crystal  space group  case  theory  remark  result
a-InGaZnO4 (cooling rate 3 K/ps)  -  O atom (bonded to 2 In, 1 Ga and 1 Zn; to 1 In, 1 Ga and 1 Zn without the defect; 3.91 Å from the defect) at an O vacancy holding one H (charge -1; as H on metal; the missing O was bonded to 2 In and 1 Zn; nearest metals In at 1.8 Å, In at 1.9 Å, Zn at 2.2 Å, Ga at 3.3 Å and Zn at 3.5 Å)  r²SCAN  not checked against measurements; a learned potential made the glass; it may ionize in a larger cell; metals trap two of the electrons, and in HSE06 such forms are almost never as stable as charge +1; without the cell's charged background, about 0.2 eV higher per unit of positive charge; with the core hole its sign may differ  initial-state O 1s binding energy relative to the average for oxygen in the defect-free film 0.28 eV; O 1s binding energy shift without final-state effects, relative to the same atom in the absence of the defect -0.14 eV
α-quartz GeO2  P3121  Y on Ge's site, charge +1, spin 1, about C1 symmetry, nucleus: Y with 7 O at 2.01 to 2.87 Å, part of the defect, 3.27 Å from the atom with the most spin  PBEsol on HSE06 geometries  a lower, rearranged state exists; the ground state is unsure; the isotropic part lacks core polarization  isotropic HFCC of ⁸⁹Y 3.37 MHz; A_dip(⁸⁹Y) (A∥ = A_iso + 2A_dip) -0.05 MHz
Ga-Y co-doped wurtzite AlN with 8.33% Ga and 8.33% Y on the cation sites  -  zero external stress, single Al40Ga4Y4N48 SQS cell, lowest-lying free (unconstrained) switching path found, 48-f.u. cell  HSE06 on r2SCAN+rVV10 geometries  not checked against measurements  ferroelectric switching barrier 74.4 meV per formula unit
TaN  P-6m2  interstitial Li  optB86b-vdW on r2SCAN geometries  not checked against measurements; a structure wasn't relaxed in its final electronic state  E_sol(Li) vs. bulk Li 3.07 eV